1. rock-salt AlN, +3.6% shear strain between [110] and [001]: AM05 strain-induced change in total energy 10.57 meV/atom, τ 11.32 GPa